Simulation summary

Q: What does HSE06 give for a defect pair of a substitutional Mg impurity at the Al site and a substitutional Mg impurity at the Al site in w-AlN (charge 0, spin 1, about Cs symmetry, nucleus: Mg with 4 N at 1.99 to 2.19 Å, part of the defect, 2.19 Å from the atom with the most spin) (remark: the isotropic part lacks core polarization)?
A: The ²⁵Mg Fermi contact term a_iso is 3.79 MHz and the axial component b of the ²⁵Mg hyperfine tensor (A∥ = A_iso + 2b) is -0.96 MHz.

Q: What does rev-vdW-DF2 give for CCHCH2CHCCHCO adsorbed on the Pt (111) facet?
A: The Bader charge on the adsorbate (net) is -0.27 e, the adsorbate-induced work function change, one adsorbate per 1.29 nm² is -0.71 eV and the highest harmonic wavenumber of the adsorbate is 3031 cm⁻¹.

Q: What does PBEsol on HSE06 geometries give for an Ir interstitial in wurtzite GaN (charge +2, spin 1/2, about Cs symmetry, nucleus: Ga with 4 N at 1.89 to 2.12 Å and 1 Ir at 2.54 Å, 2.54 Å from the atom with the most spin) (remark: this charge is never the stable one)?
A: The ⁶⁹Ga quadrupole coupling constant is 51.2 MHz and the local spin population from Voronoi analysis is 0.008 electrons.

Q: What does HSE06 ΔSCF on r²SCAN+rVV10 geometries give for a Si atom (in Cl2H3N2Si; bonded to N and 2 Cl, and to N of the surface) of the adsorbed product of the step N-SiCl3* + N2H4 → N-SiCl2(NHNH2)* + HCl (earlier: SiCl4 binds at N-H and loses Cl as HCl) on β-Si3N4(0001) surface with 6.0 NH2 and 6.0 NH groups per nm² (coverage 0.67 per nm²) (remark: not checked against measurements; the product may have lower forms)?
A: The silicon 2p3/2 core-electron binding energy shift (ΔCEBE) from Si bonded to 4 Cl in gaseous SiCl4 is -3.49 eV.

Q: What does r²SCAN on HSE06 geometries give for Ga on Si's site next to P on Si's site in α-quartz SiO2 (P3221) (charge +1, spin 1/2, about C1 symmetry, nucleus: O with 2 Si at 1.59 to 1.64 Å, 2.59 Å from the atom with the most spin) (remark: HSE06, which gave the structure, may spread the hole too far; in a test radical the isotropic part was over 25% off the all-electron value)?
A: The ¹⁷O hyperfine coupling (Axx + Ayy + Azz)/3 is -3.52 MHz and the A_dip(¹⁷O) (A∥ = A_iso + 2A_dip) is -8.25 MHz.

Task: estimate the PBEsol on r²SCAN geometries result for Ti-vacancy-assisted migration of Ti-site Pt in Ti2CN (No. 141) (an ordered alloy) (remark: the same calculation in r2SCAN missed its lab check; diffusion in real samples may be far faster).
Answer: activation energy of diffusion with equilibrium vacancies, referenced to bulk Ti 9.46 eV

Task: estimate the ωB97M-V//ωB97X-D3(BJ) result for the gas-phase dissociation P(iPr)3 → P(iPr)2 + iPr (remark: not checked against measurements).
Answer: D_0 2.81 eV

Task: estimate the ωB97M-V//r²SCAN+rVV10 result for the reaction Ca(NMe2)2* → Ca vacancy + Ca(NMe2)2(g) at a top Ca atom (originally bonded to 7 F) on CaF2(111) (1.52 nm² cell) (remark: not checked against measurements; a state may be metastable).
Answer: desorption energy of the volatile etch product 5.65 eV

Q: What does r2SCAN give for an In atom (neighbours O at 1.98, 2.06 and 2.09 Å; H at 1.90 Å; nearest metal Zn at 3.31 Å; 1.9 Å from the defect) at an O vacancy holding one H (charge 0; as H on metal; the missing O was bonded to 2 In, 1 Ga and 1 Zn; nearest metals Zn at 1.7 Å, Ga at 1.9 Å, In at 2.3 Å, In at 2.6 Å and In at 3.9 Å) in amorphous InGaZnO4 of low density (5.24 g/cm³) (remark: not checked against measurements; a learned potential made the glass; this method's Ga and In couplings were 30 to 70% too small in two measured radicals; the isotropic part lacks core polarization; this form is never the stable one in HSE06)?
A: The a_iso(¹¹⁵In) is 468 MHz, the weakest principal hyperfine coupling to the indium-115 nucleus is 433 MHz, the A_mid(¹¹⁵In) (hyperfine principal value of intermediate magnitude) is 436 MHz and the ¹¹⁵In A-tensor principal value (largest by absolute value) is 534 MHz.

Task: estimate the LDA result for titanium-doped Hf0.25Zr0.75O2, antipolar orthorhombic phase (Pbca), dopant concentration 6.25% of cation sites (stress-free, one quasi-random Zr23Hf7Ti2O64 cell) (remark: not checked against measurements).
Answer: E − E_Pca2_1 -12.4 meV per formula unit

Q: What does HSE06-D3(BJ)//r²SCAN+rVV10 give for the reaction La(PF3)2* + 3 Cl* → La vacancy + LaCl3(PF3)2(g) at a top La atom (originally bonded to 8 Cl) on LaCl3(10-10) surface (1.96 nm² cell) (remark: not checked against measurements; a state may be metastable)?
A: The desorption energy of the volatile etch product is 4.19 eV.

Q: What does PBEsol give for antipolar orthorhombic (Pbca) ZrO2 with Ca on 6.25% of the cation sites and compensating vacancies on 3.12% of the O sites (clamped to the polar phase's (111) plane at -2% biaxial strain, in its own lowest orientation, one quasi-random Zr30Ca2O62 cell) (remark: not checked against measurements)?
A: The shortest axis of the pseudocubic unit cell is 5.017 angstrom, the intermediate pseudocubic lattice parameter is 5.096 angstrom and the longest pseudocubic lattice parameter is 5.211 angstrom.

Q: What does PBEsol (partly with r²SCAN force constants) + T-matrix and Boltzmann transport give for B on O's site in wurtzite ZnO (P63mc) (charge +3, B relaxed off the site, like an interstitial beside a vacancy, no free-carrier scattering, averaged over directions) (remark: the same calculation in r2SCAN missed its lab check on dopants that give free carriers; the defect's scattering is probably a little low; from a small supercell, whose images affect the defect strongly; the force constants are rough)?
A: The n_defect for a 10% reduction in κL at 300 K is 3.6e+18 per cm³ and the n_defect for a 50% reduction in κL at 300 K is 5.5e+19 per cm³.

Task: estimate the r2SCAN result for polar orthorhombic (space group No. 29) Hf0.5Zr0.5O2 co-substituted with Ga (3.12% of cation sites) and Sc (3.12% of cation sites) plus compensating O-site vacancies (1.56% of O sites) (stress-free, one quasi-random Hf15Zr15GaScO63 cell) (remark: not checked against measurements).
Answer: mean high-frequency relative permittivity 4.82

Q: What does harmonic transition-state theory on r²SCAN+rVV10//rev-vdW-DF2 give for the dissociation of adsorbed AlH(CH3)2 into adsorbed AlH(CH3) and CH3 on the Al/Ni-terminated NiAl(110) surface already bearing 7.5 CH3 per nm² (0.94 nm² cell) (remark: the same calculation in rev-vdW-DF2 missed its lab check on clean surfaces' barriers; the barrier may be far too high, as the path may not begin at the reactant's lowest pose; counts from the reactant's rearranged layer; the top may be too high, as its layer is in a higher form than the reactant's)?
A: The log10 of the reactive uptake coefficient at 300 °C, excluding site blocking by the layer is -1.7.

Q: What does LC-ωPBE-D3(BJ)/SMD//B3LYP-D4 give for the aqueous cleavage of the Si-N bond of Si(NH2)2(OH)-NHSiH3 (a cluster model of silicon nitride) by HF with acetic acid (3 further explicit waters, etchant at 1 mol/L, its parts already together, associative path) (remark: this method missed its lab check; the change with temperature is unreliable; probably overstates the barrier, as another protonated group would leave first; ωB97M-V's Si-N barriers are far below those from measured etch rates)?
A: The log10 of the Eyring rate constant per bond (s⁻¹) at 80 °C and 1 M preassociated etchant is 9.4.

Task: estimate the r²SCAN ΔSCF on r²SCAN+rVV10 geometries result for an N atom (bonded to 2 C and Hf) of intact adsorbed HfCp(NMe2)3 on clean Rh(111) surface (coverage 1.01 per nm²) (remark: its lab check passed, but had no case like this; partly dissociated, with a bond stretched by over 18%; the hole is probably overscreened in this small cell; a charge-transfer final state, so the main line may lie higher).
Answer: EB(N 1s) (EF = 0, calibrated to one experimental line) 398.09 eV

Task: estimate the r²SCAN-D4/SMD//B3LYP-D4 with 12 explicit outer waters result for the aqueous equilibrium [HfF3(H2O)5]⁺ + F⁻ ⇌ [HfF4(H2O)4] + H2O (remark: the same calculation in ωB97M-V/SMD missed its lab check; the method's mean absolute error on like measurements is 2.9 log units).
Answer: log10 of the stability constant at 25 °C 3.5

Q: What does binary-encounter-Bethe (BEB) theory on G0W0 levels//ωB97X-D3(BJ) give for gaseous TaEtCl (name: chloro(ethyl)tantalum) (remark: not checked against measurements; a ground state's spin is unsure)?
A: The Maxwellian EII rate coefficient at kT_e = 2 eV is 1.4e-15 m³/s, the Maxwellian EII rate coefficient at kT_e = 3 eV is 7.5e-15 m³/s, the Maxwellian EII rate coefficient at kT_e = 5 eV is 3.4e-14 m³/s and the Maxwellian EII rate coefficient at kT_e = 10 eV is 1.4e-13 m³/s.

Q: What does r2SCAN give for V_N near the interface of coherently strained Al0.5Ga0.5N on GaN(0001) (6.0 Å into the Al0.5Ga0.5N from interface 1, the Ga face, (0001), of GaN against Al0.5Ga0.5N, at a site bonded to 2 Al + 2 Ga, Fermi level at the VBM of GaN, against N2 molecules) (remark: one site in one model; not checked against measurements)?
A: The formation energy for a defect charge of +3 is 2.23 eV, the formation energy for a defect charge of +2 is 2.43 eV, the formation energy for a defect charge of +1 is 2.50 eV, the formation energy for a defect charge of 0 is 5.21 eV and the formation energy for a defect charge of -1 is 8.32 eV.

Q: What does LAK on r²SCAN geometries give for an O atom (neighbours Ga at 1.94 Å (which has 4 O), Ga at 2.12 Å (5 O), In at 2.15 Å (6 O), In at 2.30 Å (4 O); 2.18 Å from the defect) at an O vacancy with one H 3.5 Å away (charge -1; as H on metal; the missing O was bonded to 1 In and 2 Ga; the metals nearest to the vacant site are In at 1.5 Å, Ga at 1.7 Å, In at 2.6 Å, Ga at 2.9 Å and Ga at 3.2 Å) in amorphous In-Ga-Zn oxide (In:Ga:Zn = 1:2:1) (remark: such values missed their lab check; a learned potential made the glass; metals trap two of the electrons, and in HSE06 such forms are almost never as stable as charge +1)?
A: The ¹⁷O quadrupole coupling C_Q (eQV_zz/h) is 0.99 MHz and the electric-field-gradient (EFG) asymmetry η is 0.61.

Task: estimate the r2SCAN result for an O atom (bonded to 1 In and 2 Ga; 3.38 Å from the defect) at an O vacancy (charge 0; the missing O was bonded to 1 In and 2 Ga; nearest metals In at 1.6 Å, Ga at 1.7 Å, Ga at 2.4 Å, Ga at 3.2 Å and Ga at 3.7 Å) in amorphous In-Ga mixed oxide with a molar In-to-Ga ratio of 1:2 (remark: not checked against measurements; a learned potential made the glass; with the core hole its sign may differ).
Answer: initial-state ΔBE(O 1s) vs. the O mean in the defect-free film 0.07 eV and O 1s binding energy shift without final-state effects, relative to the same atom in the absence of the defect 0.39 eV

Task: estimate the harmonic transition-state theory on optB88-vdW//rev-vdW-DF2 result for the reaction Ni(PF3)* → Ni* + PF3* on Ni-terminated δ-Ni2Si(100) (axes b < a < c) precovered with 8.6 SiCl per nm² (1.05 nm² cell) (remark: the same calculation in rev-vdW-DF2 missed its lab check on clean surfaces' barriers; the layer rearranges into a lower form than its reference; the layer has a lower arrangement that the search missed; the layer rearranges into a higher form than its reference, and a lower one may exist).
Answer: lg(k_rev/s⁻¹) at 300 °C, site-normalised, unit coverages 6.5

Q: What does r²SCAN ΔSCF give for a substitutional Re impurity at the Ga site in β-Ga2O3 (charge +4, on the Ga site with 4 O at 1.84 to 1.87 Å, atom: O with 1 Re at 1.74 Å, 1.7 Å from the defect) (remark: such values missed their lab check; less sure, as charge may have moved towards the hole)?
A: The ΔEB(O 1s) relative to the same site in the perfect lattice is 2.78 eV, the O 1s BE shift referenced to the mean over O sites in the pristine host is 2.88 eV and the ΔEB(O 1s) due to final-state effects (vs. the same site in the pristine host) is -0.80 eV.

Task: estimate the r2SCAN result for Cd on Si's site in TaSi2 (P6222).
Answer: Bader charge on Cd -0.17 e, μ(Cd) 0 μ_B, relaxation volume 8.8 Å^3, d_min(Cd-Si) 2.62 angstrom and d_min(Cd-Ta) 2.71 angstrom

Q: What does r²SCAN ΔSCF give for a Ga atom (neighbours O at 1.84, 1.85 and 1.93 Å; H at 1.71 Å; nearest metal Ga at 2.86 Å; 1.71 Å from the defect) at an O vacancy holding two H (charge +2; as one H on metal and a hydroxyl; the missing O was bonded to 2 Ga and 1 Zn; nearest metals Ga at 1.9 Å, Ga at 1.9 Å, Ga at 3.5 Å, Zn at 3.8 Å and Ga at 3.8 Å) in amorphous Ga-Zn mixed oxide with a molar Ga-to-Zn ratio of 1:1 (remark: not checked against measurements; a learned potential made the glass; includes a lasting rearrangement of the glass; without the cell's charged background, about 0.2 eV higher per unit of positive charge)?
A: The Ga 2p BE shift vs. mean Ga BE of the defect-free film is 0.63 eV.

Q: What does r²SCAN on r²SCAN+rVV10 geometries give for one N2 molecule in amorphous GeS2 (remark: not checked against measurements; a learned potential made the glass)?
A: The dissolution energy at the most favourable site (referenced to the free gas, negative for binding, 5-cell median) is 0.01 eV.

Q: What does r2SCAN give for interstitial H near the interface of SiO2 on relaxed Si0.25Ge0.75(001) (2.8 Å into the amorphous SiO2 from interface 2, bonded to 1 Ge at charge +1, bonded to 1 H at charge -1, Fermi level at the VBM of Si0.25Ge0.75, against H2 molecules) (remark: one site in one model; the defect moves or rebonds away from this site; not checked against measurements)?
A: The formation energy for a defect charge of 0 is 0.84 eV and the formation energy for a defect charge of -1 is 0.91 eV.

Task: estimate the DD-r²SCAN result for a defect pair of a substitutional Y impurity at the Al site and a substitutional Zr impurity at the Al site in sapphire (Al2O3) (in its lowest form at each charge) (remark: the supercell may bias an open shell's anisotropy; not checked against measurements).
Answer: P_min (q = 0), lowest principal value of the elastic dipole tensor Pij (P > 0 for expansion) 31.8 eV, P2 (q = 0), elastic dipole tensor eigenvalue with P1 ≤ P2 ≤ P3 (positive for expansion) 51.3 eV and elastic dipole tensor, max. principal value (q = 0, > 0 for expansion) 51.3 eV

Task: estimate the HSE06 ΔSCF on r²SCAN geometries result for an O atom (neighbours Ga at 1.90 Å (which has 4 O), Zn at 2.03 Å (4 O), Zn at 2.14 Å (4 O), In at 2.17 Å (4 O)) in amorphous 1:1:4 indium-gallium-zinc oxide (defect-free, quenched sample 6) (remark: not checked against measurements; a learned potential made the glass).
Answer: O 1s BE shift vs. mean O BE of the defect-free film 0.36 eV

Task: estimate the ωB97M-V//r²SCAN+rVV10 result for the reaction Cu(DME)* + Cl* → Cu vacancy + CuCl(DME)(g) (DME = 1,2-dimethoxyethane) at a top Cu atom (originally bonded to 3 Cl) on CuCl(110) surface (1.60 nm² cell) (remark: not checked against measurements; the whole slab distorted, so it may not be the real surface).
Answer: desorption energy of the volatile etch product 2.23 eV

Q: What does r²SCAN+rVV10 give for a Xe atom (no bond to the surface) of reacted XeF2 (split into Xe (with no bond to the surface) and 2 × F (on Hf)) on hydroxylated monoclinic HfO2(001), with 7.6 bridging OH per nm² (coverage 0.95 per nm²) (remark: other products may be lower)?
A: The height along the surface normal, measured from the adsorbate-free slab's topmost heavy atom is 2.6 angstrom.